Simulation summary

Task: estimate the r2SCAN result for a near-interface oxygen interstitial in a-Al2O3/bixbyite-In2O3(001) (1.9 Å into the amorphous Al2O3 from interface 2, bonded to 2 Al + 1 In at charge +2, bonded to 4 Al at charge -2) (remark: one site in one model; shallow levels aren't counted; the defect moves or rebonds away from this site; its depth differs with its charge).
Answer: most stable charge state for E_F at the bixbyite In2O3 VBM 1 e and most stable charge state for E_F at the bixbyite In2O3 CBM -1 e